Simulation summary

* FeCo$_2$Ni (P4/mmm): vdW-DF-cx (remark: doubtful: it includes the strain energy of another functional's geometry) energy of formation 0.03 eV per atom
* ordered W$_{0.75}$Mo$_{0.25}$S$_{0.5}$Se$_{1.5}$ (P3m1), $\mathrm{V_{Se}}^{0}$ defect (site 6 of 6), 36 atoms per supercell, pure elements as reference: PBE+D3(BJ) defect formation energy 3.01 eV
* ordered BiSbS$_{0.5}$Te$_{2.5}$ (Pm): r²SCAN+D3(BJ) mean electron mass 0.22 electron masses
* K$_6$MgO$_4$ (P6$_3$mc): optB88-vdW calculated widest gap near the Fermi level 1.762 eV, calculated gap between filled and empty levels 1.762 eV